With vdW-DF, we obtain for O_i^0 in Y4Si3 (I-43d) (Si-rich environment, 28 atoms per supercell) (remark: doubtful: it includes the strain energy of another functional's geometry) a formation energy of -3.76 eV.
With PBEsol, we obtain for Si_i^0 in Ge3Si2 (I-4m2) (Si-rich environment, 30 atoms per supercell) (remark: doubtful) a formation energy of 3.37 eV.
Calculations on a neutral B interstitial in Y2Rh3Si (R-3m) (24-atom cell, from the pure elements) with r²SCAN yield a formation energy of 1.29 eV.
With SevenNet-l3i5 (machine-learned potential), we obtain for Va_Se^0 (next to 2 Ti and 1 V) in a sheet of VTiHfSe6 (27-atom simulation cell, with respect to the elemental phases) a formation energy of 1.10 eV.
With LDA, we obtain for B_i^0 in AlCo3Sc2 (R-3m) (24-atom simulation cell, with respect to the elemental phases) (remark: doubtful: it includes the strain energy of another functional's geometry) a formation energy of -0.29 eV.
Calculations on Vac_Ge^0 in Ir3Sc3Ge2Si (P31m) (27-atom simulation cell, with respect to the elemental phases) with rev-vdW-DF2 (remark: doubtful: it includes the strain energy of another functional's geometry) yield a formation energy of 3.25 eV.
With vdW-DF2, we obtain for Co_Mn^0 in Al3CoMn2 (P4/mmm) (24-atom simulation cell, with respect to the elemental phases) (remark: doubtful: it includes the strain energy of another functional's geometry) a formation energy of -0.06 eV.
Calculations on Vac_Nb^0 (next to 3 S and 3 Se) in Sn2Nb2S7Se (P3m1) (36-atom simulation cell, with respect to the elemental phases) with PET-OMat-S (machine-learned potential) (remark: doubtful: it includes the strain energy of another functional's geometry) yield a formation energy of 3.88 eV.